Calculations on an O atom (bonded to 2 In and 2 Ga; 3.36 Å from the defect) at an O vacancy (charge +2; the missing O was bonded to 3 In and 1 Ga; nearest metals In at 2.4 Å, In at 2.5 Å, In at 2.5 Å, Ga at 2.5 Å and Ga at 3.2 Å) in amorphous mixed oxide of indium, gallium and zinc in the atomic proportions 1:4:1 with HSE06 on r²SCAN geometries (remark: such values missed their lab check; a learned potential made the glass; includes a lasting rearrangement of the glass) yield a quadrupole coupling C_Q of ¹⁷O of -2.65 MHz.